Computed values

DFT (r2SCAN) predicts that an O vacancy holding one H in amorphous In-Ga oxide (In:Ga = 1:1) (charge 0, with H bonded to Ga at 1.63 Å, In at 1.99 Å, and 2.45 Å from the nearest O) (remark: a learned potential made the glass) has a net charge on H by Bader partitioning of -0.47 e.
DFT (r2SCAN) gives a Ga atom (neighbours O at 1.84, 1.85, 1.86 and 1.95 Å; nearest metal Ga at 2.94 Å; 2.07 Å from the defect) at an O vacancy (charge +1; the missing O was bonded to 4 Ga; nearest metals Ga at 1.7 Å, Ga at 2.1 Å, Ga at 2.2 Å, Ga at 2.3 Å and Ga at 3.3 Å) in Ga2O3 (amorphous) (remark: not checked against measurements; a learned potential made the glass; this method's Ga and In couplings were 30 to 70% too small in two measured radicals; the isotropic part lacks core polarization; this form is never the stable one in HSE06) an isotropic component of the ⁶⁹Ga hyperfine coupling tensor of 126 MHz, a ⁶⁹Ga principal hyperfine coupling (smallest in magnitude) of 113 MHz, a ⁶⁹Ga hyperfine coupling A_yy (intermediate-magnitude principal value) of 115 MHz and a principal ⁶⁹Ga hyperfine coupling constant of largest magnitude of 149 MHz.
r²SCAN+rVV10 predicts that the band of the antisymmetric Hf-O stretch of O bonded to three Hf (mixed with the antisymmetric Hf-O stretch of O bonded to two Hf; skeletal bend at Hf bonded to seven O; one mode per cell) at the reacting site before the step (O)2HfCl2* + H2O → (O)2HfCl(OH)* + HCl (earlier: HfCl4 binds at O-H and loses Cl as HCl, then the grafted group loses Cl as HCl to another O-H) on hydroxylated monoclinic HfO2(-111) slab carrying 2.3 bridging and 2.3 terminal OH groups per square nanometer (1.3 nm² cell) has a mean bond distance of the stretching bonds of 2.046 angstrom and an axial component of the bond's Cartesian interatomic force constant of 8.8 eV/Å².
LAK + Boltzmann transport with a constant mean free path gives FeB-type YNi (Pnma) (r2SCAN structure, axes b < c < a) (remark: not checked against measurements) a transverse orbital magnetoresistance Δρ/ρ at Bλ = 100 T nm (averaged over three axes) of 1.0 %, a transverse orbital magnetoresistance Δρ/ρ at Bλ = 1000 T nm (averaged over three axes) of 35 %, a three-axis-averaged longitudinal orbital magnetoresistance at Bλ = 100 T·nm of 0.69 % and a three-axis-averaged longitudinal orbital magnetoresistance at Bλ = 1000 T·nm of 18 %.
r²SCAN+rVV10 gives the band of the rock of CH3 bonded to C (mixed with the rock of CH3 bonded to N; the highest in wavenumber of 4 such; 3 modes per cell) at the reacting site after the step Ge-H* + Hf(NEtMe)4 → Ge-Hf(NEtMe)3* + HNEtMe on Ge(100)-(2×1), with one H on each dimer atom (1.3 nm² cell) (remark: the product may have lower forms) a contribution of the assigned motion to the band of 41 %.
HSE06-D3(BJ)//r²SCAN+rVV10 gives the etch step HBr(g) → Br (on 1 Ti) + H (on 1 O) (HBr splitting its H-Br bond, starting over Ti and O) on fluorinated anatase TiO2(001), with 4.7 terminal F per nm² (1.28 nm² cell) (remark: not checked against measurements) an E_ads before reaction (negative = bound) of -0.37 eV and a reaction energy with the separated reactants as the zero of energy of -0.75 eV.
r²SCAN+rVV10//rev-vdW-DF2 gives dissociation of adsorbed O2 into 2 adsorbed O atoms on Rh(211) at an O precoverage of 16.9 nm⁻² (1.07 nm² cell) (remark: the same calculation in rev-vdW-DF2 missed its lab check on clean surfaces' barriers; the surface itself rearranges; an adsorbed state may be short-lived; the layer has a lower arrangement that the search missed; the energy of spin polarization is rev-vdW-DF2's; may include a further rebuilding of the surface; the layer is metastable; the products may have a lower form, or attract; the slab's lower magnetic state isn't used) a reverse activation barrier from the separately adsorbed products of 0.71 eV.
a collision-limit estimate on ωB97M-V//PBE0-D3(BJ) predicts that the gas-phase reaction BH2(NCO) → BH2 + NCO (remark: not checked against measurements) has a log10 of the upper limit to the high-pressure-limit rate constant (s⁻¹) at 200 °C of -46.2, a log10 of the upper limit to the high-pressure-limit rate constant (s⁻¹) at 300 °C of -35.0 and a log10 of the upper limit to the high-pressure-limit rate constant (s⁻¹) at 400 °C of -27.2.
r²SCAN+rVV10 gives the band of the Si-N stretch of NH2 bonded to Si (mixed with the motion of the slab's own bonds; rock of NH2 bonded to Si; one mode per cell) at the reacting site after the step N-MoF5* + N2H4 → N-MoF4(NHNH2)* + HF (earlier: MoF6 binds at N-H and loses F as HF; one surface proton had also moved) on β-Si3N4(0001) surface terminated with 6.0 NH2 and 6.0 NH per nm² (1.5 nm² cell) (remark: not checked against measurements; the product may have lower forms) an infrared intensity I_⊥ (per cell, field perpendicular to the surface plane) of 5.7 km/mol.
optB88-vdW//rev-vdW-DF2 gives the elementary step Al(CH3CH(CH2)CH3)2Cl* → Al(CH3CH(CH2)CH3)2* + Cl* over the Al–Rh-terminated (110) surface of RhAl (remark: the same calculation in rev-vdW-DF2 missed its lab check; an adsorbate has partly split) an energy barrier for the surface reaction from the adsorbed initial state of 0.23 eV.
r²SCAN+rVV10 predicts that CH2 adsorbed on the fluorinated α-Al2O3(0001) surface with a bridging F density of 15.3 nm⁻² (coverage 0.73 per nm², intact) (remark: at best metastable, as a reacted form is lower in r2SCAN+rVV10; a bond of the surface opens) has a substrate deformation energy E_def,sub of 2.97 eV, an E_def(adsorbate) of 0.25 eV, an adsorbate-surface interaction energy E_int at the adsorbed geometry of -3.35 eV, a change in nonlocal dispersion energy on adsorption of -0.16 eV, a change in zero-point energy upon adsorption of 0.29 eV and a highest harmonic vibrational frequency of the adsorbate of 3158 cm^-1.
RPBE gives the Al_{i} defect in cubic NiSi2 (nickel disilicide) (Fm-3m, no. 225) (remark: not checked against measurements; the real crystal may never be dilute in its defects) a ΔE_f relative to the most stable Al site (Ni-rich limit set by E_f = 0 for a native defect) of 3.90 eV, a ΔE_f relative to the most stable Al site (Si-rich limit set by E_f = 0 for a native defect) of 3.24 eV and an E_f − E_f,min for Al sites at mid-range chemical potentials of 3.57 eV.
DFT (LDA) gives (Sr, Sn)-codoped w-AlN with Sr on 12.5% and Sn on 12.5% of cation sites (stress-free, one quasi-random Al36Sr6Sn6N48 cell, single domain) (remark: the same calculation in r2SCAN+rVV10 missed its lab check) a d33 piezoelectric coefficient of 6.6 pm/V, a d31 piezoelectric coefficient of -3.0 pm/V, a d15 piezoelectric coefficient of -5.2 pm/V and an effective thin-film piezoelectric constant d33,f, clamped in plane, along c of 4.37 pm/V.
DFT (r2SCAN) gives a Ge•(Si₂Ge) dangling bond near the relaxed Si0.5Ge0.5(001)/SiO2 boundary (0.9 Å into the Si0.5Ge0.5 from interface 1, total charge +1, reaction: Ge-H + H on an anion → bare Ge + H2) (remark: one path at one site in one model; the reactants have a lower arrangement; the same calculation in HSE06 missed its lab check) an E(initial) − E(neutral DB) − E(H2, gas) − E(hole at Si0.5Ge0.5 VBM) of 0.49 eV.
DFT (r2SCAN) predicts that an ordered alloy with Al substituting for 1 of 16 Si atoms in Si (silicon) (Fd-3m, no. 227) (neutral Si15Al cell of symmetry F-43m, in shear on (111) along [11-2], other stresses relaxed) has an elastic strain energy per atom at a shear strain of 21% of 110.1 meV/atom, an elastic strain energy per atom at a shear strain of 24.5% of 144.8 meV/atom, an elastic strain energy per atom at a shear strain of 28% of 181.2 meV/atom, an elastic strain energy per atom at a shear strain of 31.5% of 219.2 meV/atom, an elastic strain energy per atom at a shear strain of 35% of 258.5 meV/atom and an elastic strain energy per atom at a shear strain of 38.5% of 297.3 meV/atom.
r²SCAN+rVV10 gives initially bare C-type (bixbyite) In2O3(111) after HCl adsorption to a surface coverage of 3.4 per square nanometer (1.78 nm² cell) an E_vac(modified) − E_vac(unmodified), each relative to the potential deep in the slab of 0.54 eV.
ωB97M-V/C-PCM//B3LYP-D4 with no outer waters predicts that the aqueous half-reaction [Co(OH)4(H2O)2]⁻ + H⁺ + e⁻ ⇌ [Co(OH)3(H2O)]⁻ + 2 H2O (remark: the same calculation in ωB97M-V/SMD missed its lab check) has an E° vs SHE of 1.71 V.
B2GP-PLYP-D3(BJ)//ωB97X-D3(BJ) predicts that gaseous CaI (name: calcium monoiodide) (remark: not checked against measurements) has a VIE of 6.00 eV, an AIE of 6.03 eV and an AEA of 1.29 eV.
RPBE on r²SCAN geometries gives slip by 1/2[1-10] on the (111) plane in cubic HfN (hafnium nitride) (Fm-3m, no. 225) (remark: not checked against measurements) a γ_usf, relaxed parallel as well as perpendicular to the slip plane of 1305 mJ/m².
LAK on r²SCAN geometries gives an H atom (neighbours Zn at 1.67 Å (which has 3 O), Zn at 1.73 Å (3 O); nearest O at 2.47 and 2.55 Å) at interstitial H (charge -1; as H on metal; nearest metals Zn at 1.7 Å, Zn at 1.7 Å, Zn at 2.6 Å, Zn at 2.8 Å and Zn at 3.3 Å) in InGaZnO4 (amorphous) (remark: such values missed their lab check, which had only other elements; a learned potential made the glass; usually not the lowest form at this charge; includes a lasting rearrangement of the glass) a nuclear quadrupole coupling constant C_Q of ²H of 0.071 MHz and an asymmetry parameter η of the electric field gradient tensor of 0.15.
transition-state theory on PBE0-D3(BJ) predicts that the gas-phase reaction BEtCl2 → BHCl2 + C2H4 (remark: not checked against measurements) has a log10 of the high-pressure-limit rate constant in s⁻¹ at 200 °C of -7.3, a log10 of the high-pressure-limit rate constant in s⁻¹ at 300 °C of -3.8 and a log10 of the high-pressure-limit rate constant in s⁻¹ at 400 °C of -1.3.
PBEsol ΔSCF on r²SCAN+rVV10 geometries predicts that an F atom (bonded to Mo; F-Mo 1.86 Å) of intact adsorbed MoF6 on clean (111) surface of copper (coverage 1.14 per nm²) (remark: not checked against measurements; a charge-transfer final state, so the main line may lie higher) has a F 1s binding energy plus the adsorbate-free surface's work function minus the 1s binding energy of F bonded to Mo in gaseous MoF6 of -4.83 eV.
DFT (LDA) gives the perovskite compound SrZrO3 ((001) film at +1% biaxial strain, space group Pnma, pseudocubic axes a ≤ b, single domain at 0 K and fixed strain) (remark: not checked against measurements) a through-thickness large-signal dielectric constant κ for a ±1 MV/cm field swing of 32.6, an out-of-plane induced polarization at 1 MV/cm of 2.80 μC/cm2 and an electrostatic energy density stored at 1 MV/cm along the film normal of 1.41 J/cm³.
PBE0-D3(BJ)//ωB97X-D3(BJ) gives gaseous Si(NEt2)(OMe)3 (name: (diethylamino)trimethoxysilane) (remark: not checked against measurements) a VIE of 8.04 eV and an AIE of 7.37 eV.